First-principles data

Calculations on Co₂FePd [P4/nmm] with DFT (r2SCAN) yield a net moment of 1.75 μB per atom.

With DFT (r2SCAN), we obtain for CaPdSn [P2₁/c] a lowest optical phonon at the zone centre (negative if imaginary) of 43.62 cm⁻¹.

Calculations on C₃₁H₁₉N₃ [Cc] (ε_biax = -1% in the (001) plane) with PET-OMAD-S+D3(BJ) (machine-learned potential) yield an energy relative to the unstrained cell of 0.020 meV/atom and a mean in-plane stress, positive in tension of -0.109 GPa.

Calculations on Cu₃TaS₃Te [R3m] with hybrid DFT (HSE06) yield a volume of 22.8 Å³ per atom.

With hybrid DFT (HSE06), we obtain for Ca₅Cd [C2/m] (remark: doubtful: it relaxed to a cell whose proportions differ from the given one's by over 8%) a density of states within about 0.2 eV of the Fermi level of 0.782 states/eV per atom.

Calculations on RhIn₂ [Fddd] with DFT-PBEsol yield a volume of 19.2 Å³ per atom.

With PET-MAD-S 1.6 (machine-learned potential), we obtain for CaTl₂Po₄ [I4/mmm] a volume of 36.8 Å³ per atom.

Calculations on In₂AlPAs₂ [Imm2] with hybrid DFT (HSE06) yield a calculated smallest direct gap of 1.213 eV.

Calculations on PbLaAlS4 [P21/m] with DFT (r2SCAN) yield a hole mass (harmonic mean over directions) of 0.894 m_e.

Calculations on C₂H₄N₂S₂ [P2₁/c] (pressurized to 4 GPa) with HSE06+D3(BJ) (remark: without LO-TO splitting) yield a top optical phonon of 3214 cm⁻¹.

With MACE-MPA-0 (machine-learned potential), we obtain for NiAlPb [F4̄3m] a longitudinal speed of sound in a polycrystal of 3.655 km/s, a transverse speed of sound in a polycrystal of 1.897 km/s and an elastic Debye temperature of 236.1 K.

Calculations on RbCaVI2Cl4 [C2] (spins alternating (110) planes) with hybrid DFT (HSE06) yield a net moment of 0.00 μB per atom.

Calculations on B19 TiAu [Pmma] (+1.5% uniaxial deformation along [010]) with LDA (VWN) yield a net moment of 0.26 μB per atom.

Calculations on CrAg5P [P4/mmm] with MACE-MPA-0 (machine-learned potential) (remark: not the ground state) yield a shear modulus (Hill average) of 25.79 GPa, a Young's modulus (Hill average) of 69.53 GPa, an elastic constant C11 of 103.6 GPa, an elastic constant C12 of 55.81 GPa, an elastic constant C13 of 65.84 GPa and an elastic constant C33 of 107.0 GPa.

With DFT (r2SCAN), we obtain for RuCo₂Ni₂Si₁₀ [R3m] (+2.4% uniaxial deformation along [0001]) a mean transverse strain of -0.637 %.

With CHGNet 0.3.0 (machine-learned potential), we obtain for CuNiO2 [C2/c] a volume of 10.7 Å³ per atom.